Computed values

Formula & Case & Functional & Remark & Isotropic ⁶⁹Ga hyperfine coupling [MHz] & Principal ⁶⁹Ga hyperfine value (smallest in size) [MHz] & Principal ⁶⁹Ga hyperfine value (middle in size) [MHz] & Principal ⁶⁹Ga hyperfine value (largest in size) [MHz] \\
\hline
amorphous Ga-Zn mixed oxide with a molar Ga-to-Zn ratio of 2:1 & Ga atom (neighbours O at 1.80, 1.81, 1.83 and 1.89 Å; nearest metal Zn at 3.00 Å; 4.66 Å from the defect) at an O vacancy holding one H (charge 0; as H on metal; the missing O was bonded to 3 Ga; nearest metals Ga at 1.6 Å, Ga at 2.1 Å, Ga at 2.1 Å, Zn at 3.4 Å and Ga at 3.5 Å) & HSE06 on r2SCAN geometries & not checked against measurements; a learned potential made the glass; this method's Ga and In couplings were 30 to 70% too small in two measured radicals; the isotropic part lacks core polarization; this form is never the stable one in HSE06 & 51.9 & 48.2 & 48.6 & 58.8 \\
amorphous InGaZnO4 & Ga atom (neighbours O at 1.83, 1.85 and 1.89 Å; nearest metal Ga at 3.10 Å; 2.04 Å from the defect) with the most spin in its sphere at an O vacancy (charge +1; the missing O was bonded to 1 In and 3 Ga; nearest metals Ga at 2.0 Å, Ga at 2.3 Å, Ga at 2.4 Å, In at 2.5 Å and Ga at 3.7 Å) & r2SCAN & not checked against measurements; a learned potential made the glass; it may ionize in a larger cell; this method's Ga and In couplings were 30 to 70% too small in two measured radicals; the isotropic part lacks core polarization; this form is never the stable one in HSE06 & 2337 & 2273 & 2274 & 2465 \\
amorphous Ga-Zn mixed oxide with a molar Ga-to-Zn ratio of 5:1 & Ga atom (neighbours O at 1.83, 1.93 and 2.05 Å; nearest metal Ga at 3.18 Å; 1.82 Å from the defect) with the most spin in its sphere at an O vacancy (charge +1; the missing O was bonded to 3 Ga; nearest metals Ga at 1.8 Å, Ga at 2.1 Å, Ga at 2.6 Å, Ga at 3.1 Å and Ga at 3.1 Å) & r2SCAN & not checked against measurements; a learned potential made the glass; this method's Ga and In couplings were 30 to 70% too small in two measured radicals; the isotropic part lacks core polarization; this form is never the stable one in HSE06 & 4263 & 4191 & 4192 & 4406 \\
a-Ga₂O₃ & Ga atom (neighbours O at 1.91, 1.91, 1.93, 1.94 and 2.21 Å; nearest metal Ga at 2.96 Å; 3.76 Å from the defect) at an O vacancy (charge +1; the missing O was bonded to 3 Ga; nearest metals Ga at 1.6 Å, Ga at 1.9 Å, Ga at 2.3 Å, Ga at 3.0 Å and Ga at 3.7 Å) & HSE06 on r2SCAN geometries & not checked against measurements; a learned potential made the glass; this method's Ga and In couplings were 30 to 70% too small in two measured radicals; the isotropic part lacks core polarization; this form is never the stable one in HSE06 & 57.5 & 54.9 & 55.1 & 62.6 \\
amorphous In-Ga oxide (In:Ga = 1:5) & Ga atom (neighbours O at 1.88, 1.89, 1.94, 1.98 and 1.99 Å; nearest metal Ga at 2.80 Å; 2.9 Å from the defect) at interstitial H (charge 0; as H on metal; nearest metals Ga at 2.1 Å, Ga at 2.2 Å, Ga at 2.9 Å, Ga at 2.9 Å and In at 3.1 Å) & LAK on r2SCAN geometries & a learned potential made the glass; the structure isn't a minimum in HSE06; the isotropic part lacks core polarization; this form is never the stable one in HSE06 & -33.8 & -33.1 & -33.7 & -34.5 \\